{"formula": "tetragonal VRuGa", "sg": "I4mm", "case": "Mo on the vanadium site, 1 out of 9", "xc": "HSE12", "electronic DOS in a window of about ±0.4 eV centered on the Fermi energy [states/eV per atom]": 0.301}
{"formula": "orthorhombic Hf3CoPt2Ge3", "sg": "Amm2", "xc": "GGA-PBEsol", "electronic DOS in a window of about ±0.4 eV centered on the Fermi energy [states/eV per atom]": 0.571, "excess enthalpy over a mechanical mixture of P-62m HfPtGe and P-62m HfCoGe [meV/atom]": -6.503}
{"formula": "triclinic V9Te8", "sg": "P1", "xc": "r²SCAN", "electronic DOS in a window of about ±0.4 eV centered on the Fermi energy [states/eV per atom]": 0.612}
{"formula": "Ni6TiSi3Ge", "sg": "Amm2", "xc": "GGA-PBEsol", "electronic DOS in a window of about ±0.4 eV centered on the Fermi energy [states/eV per atom]": 0.551, "excess enthalpy over a mechanical mixture of P-6m2 Ni6TiGe4 and P-6m2 Ni6TiSi4 [meV/atom]": -5.808}
{"formula": "orthorhombic CoPdNi14", "sg": "Amm2", "case": "neutral Ni vacancy (site 3 of 7), supercell of 48 atoms", "xc": "r²SCAN", "electronic DOS in a window of about ±0.4 eV centered on the Fermi energy [states/eV per atom]": 1.125, "degree of spin polarisation around EF [%]": -73.92, "largest local spin magnetic moment μ_spin [μB]": 2.105}
{"formula": "Ti2Mo3Si4", "sg": "P21/c", "case": "As substituting for Si (next to 4 Mo, 1 Si and 4 Ti), 1 in 16", "xc": "HISS", "electronic DOS in a window of about ±0.4 eV centered on the Fermi energy [states/eV per atom]": 0.455}
{"formula": "cubic TaB (tantalum monoboride)", "sg": "Fm-3m", "xc": "LAK", "electronic DOS in a window of about ±0.4 eV centered on the Fermi energy [states/eV per atom]": 0.175}
{"formula": "rhombohedral Sr2PtPd3", "sg": "R-3m", "case": "Ni on the Pt site, 1 out of 4", "xc": "HSE", "electronic DOS in a window of about ±0.4 eV centered on the Fermi energy [states/eV per atom]": 0.281}
{"formula": "Ti2Pt2Cu2InAl", "sg": "P-4m2", "xc": "GGA-PBEsol", "electronic DOS in a window of about ±0.4 eV centered on the Fermi energy [states/eV per atom]": 0.444}
{"formula": "SrMg6Zn4", "sg": "P-6m2", "xc": "GGA-PBEsol", "electronic DOS in a window of about ±0.4 eV centered on the Fermi energy [states/eV per atom]": 0.377}
{"formula": "tetragonal W2Ir3Zn", "sg": "P4/mmm", "case": "neutral N interstitial, supercell of 24 atoms", "xc": "r²SCAN", "electronic DOS in a window of about ±0.4 eV centered on the Fermi energy [states/eV per atom]": 0.428}
{"formula": "hexagonal Ta4ZnC2P", "sg": "P-6m2", "xc": "GGA-PBEsol", "electronic DOS in a window of about ±0.4 eV centered on the Fermi energy [states/eV per atom]": 0.311}
{"formula": "Ni14GaAl", "sg": "P4/mmm", "xc": "GGA-PBEsol", "electronic DOS in a window of about ±0.4 eV centered on the Fermi energy [states/eV per atom]": 1.356, "degree of spin polarisation around EF [%]": -38.55, "largest local spin magnetic moment μ_spin [μB]": 0.505}
{"formula": "tetragonal CoPd5As", "sg": "P4/mmm", "case": "neutral As vacancy, supercell of 28 atoms", "xc": "r²SCAN", "electronic DOS in a window of about ±0.4 eV centered on the Fermi energy [states/eV per atom]": 0.585, "M_tot per cell [μB]": 0.000, "largest local spin magnetic moment μ_spin [μB]": 2.447}
{"formula": "trigonal Hf3Co2Cu3", "sg": "P31m", "case": "Ir on the Co site, 1 out of 6", "xc": "AM05", "electronic DOS in a window of about ±0.4 eV centered on the Fermi energy [states/eV per atom]": 0.742}
{"formula": "tetragonal Nb2Cu4AlGa", "sg": "P4/mmm", "xc": "BEEF-vdW", "electronic DOS in a window of about ±0.4 eV centered on the Fermi energy [states/eV per atom]": 0.539, "excess enthalpy over a mechanical mixture of P4/mmm NbCu2Al and P4/mmm NbCu2Ga [meV/atom]": 0.652}
{"formula": "rhombohedral Ta3Nb4Co6", "sg": "R-3m", "xc": "HSE", "electronic DOS in a window of about ±0.4 eV centered on the Fermi energy [states/eV per atom]": 0.690}
{"formula": "orthorhombic Ti3Mo13", "sg": "Amm2", "case": "neutral Mo vacancy (site 4 of 7), supercell of 32 atoms", "xc": "MS1", "electronic DOS in a window of about ±0.4 eV centered on the Fermi energy [states/eV per atom]": 0.748}
{"formula": "tetragonal La2AgAl7", "sg": "P4mm", "case": "neutral La vacancy (next to 16 Al), supercell of 40 atoms", "xc": "r²SCAN", "electronic DOS in a window of about ±0.4 eV centered on the Fermi energy [states/eV per atom]": 0.306}
{"formula": "monoclinic Zr3TaSe7Te", "sg": "Cm", "xc": "HSE06+D3(BJ)", "electronic DOS in a window of about ±0.4 eV centered on the Fermi energy [states/eV per atom]": 0.232}
{"formula": "Sc4PdGa3", "sg": "Pmm2", "case": "neutral Sc-on-Ga antisite (site 2 of 3), 32-atom cell", "xc": "r2SCAN+SOC", "electronic DOS in a window of about ±0.4 eV centered on the Fermi energy [states/eV per atom]": 0.756}
{"formula": "cubic Ba4CaSn3O12", "sg": "Im-3m", "case": "neutral C interstitial, supercell of 40 atoms", "xc": "GGA-PBEsol", "electronic DOS in a window of about ±0.4 eV centered on the Fermi energy [states/eV per atom]": 0.000}
{"formula": "trigonal Ca2MgCu2", "sg": "P-3m1", "case": "neutral Cu vacancy, supercell of 30 atoms", "xc": "r2SCAN-L", "electronic DOS in a window of about ±0.4 eV centered on the Fermi energy [states/eV per atom]": 0.664}
{"formula": "YCuAl2", "sg": "C2/m", "case": "La substituting for Y (20-fold site), 1 in 9", "xc": "HSEsol", "electronic DOS in a window of about ±0.4 eV centered on the Fermi energy [states/eV per atom]": 0.430}
{"formula": "orthorhombic ruthenium diboride", "case": "Li on the Ru site, 1 out of 8", "xc": "r²SCAN", "electronic DOS in a window of about ±0.4 eV centered on the Fermi energy [states/eV per atom]": 0.226}
{"formula": "MoZn3", "sg": "Pm-3m", "case": "neutral C interstitial, 32-atom cell", "xc": "HSE", "electronic DOS in a window of about ±0.4 eV centered on the Fermi energy [states/eV per atom]": 0.148}
{"formula": "orthorhombic ordered Sn0.6Si0.2Ge0.2", "sg": "Imma", "xc": "HSE", "electronic DOS in a window of about ±0.4 eV centered on the Fermi energy [states/eV per atom]": 0.049, "excess enthalpy over a mechanical mixture of Imma Sn3Si2 and Imma Sn3Ge2 [meV/atom]": 4.388}
{"formula": "monoclinic Sn5Ge2Si5", "sg": "Pm", "xc": "GGA-PBEsol", "remark": "doubtful", "electronic DOS in a window of about ±0.4 eV centered on the Fermi energy [states/eV per atom]": 0.128}
{"formula": "Mn4AlSnC2", "sg": "P-6m2", "xc": "r2SCAN+rVV10", "remark": "not the ground state", "electronic DOS in a window of about ±0.4 eV centered on the Fermi energy [states/eV per atom]": 0.489, "degree of spin polarisation around EF [%]": -36.21, "largest local spin magnetic moment μ_spin [μB]": 2.659}
{"formula": "rhombohedral Y8GaSe4S3", "sg": "R-3m", "case": "I on the Se site (site 2 of 2), 25% I substitution", "xc": "GGA-PBEsol", "electronic DOS in a window of about ±0.4 eV centered on the Fermi energy [states/eV per atom]": 0.367}
{"formula": "La2Nb2O5S2", "sg": "I4/mmm", "case": "N substituting for O (4-fold site), 10% N", "xc": "r²SCAN", "electronic DOS in a window of about ±0.4 eV centered on the Fermi energy [states/eV per atom]": 0.311}
{"formula": "trigonal Ta3NbC2N2", "sg": "P3m1", "case": "neutral N vacancy (next to 4 Ta), supercell of 32 atoms", "xc": "r2SCAN+rVV10", "electronic DOS in a window of about ±0.4 eV centered on the Fermi energy [states/eV per atom]": 0.447}